HISS gives a N–Ge defect pair (N_i–Ge_Si) in diamond cubic Si (M_tot = 1 μ_B at q = 0, M_tot = 0 μ_B at q = -1, metastable state at q = 0) (remark: such barriers missed their lab check, and real ones can be far lower) a Marcus activation energy for electron capture by the defect in charge state 0 of 0.68 eV.